DFT results

Calculations on a two-dimensional crystal of strontium calcium iodide SrCaI4 (P2/m, monoclinic) (1-layer-thick film) with rVV10 yield an electron affinity of 3.01 eV. With hybrid DFT (HSE06), we obtain for the V_P (q = 0) defect (site 1 of 4) in indium gallium phosphide In6GaP7 (Imm2, orthorhombic) (supercell of 28 atoms) a computed gap between filled and empty levels of 0.000 eV. With MACE-MPA-0 (machine-learned potential), we obtain for Rh2CoAl (P3m1) a bulk modulus of 181 GPa. With DFT (r2SCAN), we obtain for the Na_Ba defect (site 2 of 2) in hexagonal BaFeO3 (site fraction 1/6) a substitution energy of 4.06 eV. With DFT-PBEsol, we obtain for Fe2SiGe7As3P5 (P1, triclinic) a hole mass (harmonic mean over directions) of 2.138 m_e, a median energy of the optical transitions of 3.016 eV and an energy of mixing from Fe2Si8As3P5 and Fe2Ge8As3P5 in the P1 structure of 4.842 meV/atom. Calculations on the V_Cd (q = 0) defect (site 3 of 6) in Cd6ZnSe3Te4 (P1, triclinic) (supercell of 28 atoms) with hybrid DFT (HSE06) yield a computed widest gap near the Fermi level of 1.550 eV and a computed gap between filled and empty levels of 0.000 eV. With SOGGA11-X, we obtain for the calcium yttrium silver sulfide Ca3Y3AgS8 (R-3m, rhombohedral) a computed widest gap near the Fermi level of 2.947 eV and a computed gap between filled and empty levels of 2.947 eV. Calculations on the Ag_Zn defect (9-fold site) in LaRh2Zn5 intermetallic (Immm, orthorhombic) (site fraction 1/20) with PET-MAD-S 1.6 (machine-learned potential) yield a substitution energy of 0.54 eV. Calculations on the I_S defect in TiPt2SSe5 (P3m1, trigonal) (site fraction 1/4) with r2SCAN+D3(BJ) yield a lattice constant a of 3.654 Å, a lattice constant c of 16.92 Å, a mean distance from the doped site to its 3 nearest neighbours of 2.733 Å and a change in volume per atom of 2.361 %. With r2SCAN+rVV10, we obtain for the Ga_Cu (q = 0) defect (next to 3 Ca, 3 Cu and 4 Ga) in Ca3Cu8Ga3 intermetallic (P-1, triclinic) (supercell of 28 atoms) a density of states within about 0.4 eV of the Fermi level of 0.386 states/eV per atom. Calculations on the Bi_Te defect (site 2 of 4) in molybdenum vanadium telluride Mo3VTe8 (Pmm2, orthorhombic) (site fraction 1/16) with v2-sregTM yield a density of states within about 0.4 eV of the Fermi level of 0.541 states/eV per atom, a spin polarisation near the Fermi level of -9.02 %, a net spin moment of the cell of 1.295 μB and a largest spin moment on one atom of 0.829 μB. Calculations on a two-dimensional crystal of BiSbSe2Te (P2_1/m, monoclinic) (2-layer stack) with r2SCAN+D3(BJ) yield a cleavage energy of 0.33 J/m2. With SevenNet-l3i5 (machine-learned potential), we obtain for the O_i (q = 0) defect in titanium silicide Ti3Si2 (P4/mbm, tetragonal) (Ti-rich limit, 30-atom supercell) a defect formation energy of -4.75 eV. With r2SCAN+rVV10, we obtain for the In_Zn defect in ZnSbI (C2/c, monoclinic) (site fraction 1/10) (remark: doubtful: the k-mesh, or the interpolation on it, may be too coarse) a computed widest gap near the Fermi level of 0.623 eV. Calculations on gallium tantalate (I4_1md, tetragonal) with r2SCAN+D3(BJ)-ATM yield a volume of 10.8 Å³/atom. Calculations on the Ti_Hf defect in HfNiCuIn intermetallic (F-43m, cubic) (site fraction 1/8) with DFT-PBEsol yield a substitution energy of 0.32 eV. With DFT-PBEsol, we obtain for the Sc3CP(110) surface (Cmcm, orthorhombic) (13.3 Å thick film) a surface energy of 1.87 J/m2. With r2SCAN-L, we obtain for the Ge_P (q = 0) defect in IrGeP (Pmn2_1, orthorhombic) (vs. pure elements, 24 atoms/cell) (remark: doubtful: it includes the strain energy of another functional's geometry) a defect formation energy of 1.14 eV. Calculations on SrPt2InSb (P21/m) with rev-vdW-DF2 yield a density of states within about 0.2 eV of the Fermi level of 0.530 states/eV per atom. With TASK, we obtain for the Cd_Ga defect (site 2 of 3) in Ga3Al3AsSb5 (P3m1, trigonal) (site fraction 1/12) (remark: doubtful: the moment doesn't fit the electron count, so bands are partly filled on this k-mesh) a net spin moment of the cell of 0.555 μB and a largest spin moment on one atom of 0.071 μB. With hybrid DFT (HSE06), we obtain for the (10-10) surface of V3Mo3Si2 (R32) (3.9 Å film) a computed band gap of 0.00 eV. With DFT (r2SCAN), we obtain for the (110) surface of Ta4WRu (P4/mmm) (4.5 Å film) a density of states within about 0.2 eV of the Fermi level of 1.289 states/eV per atom. Calculations on the Ag_W defect in monoclinic tungsten diphosphide (site fraction 1/12) with DFT-PBEsol yield a substitution energy of 3.39 eV. With DFT (LDA), we obtain for the (110) surface of Mg3BN3 (P4/mmm) (4.4 Å film) an electron affinity of 3.51 eV.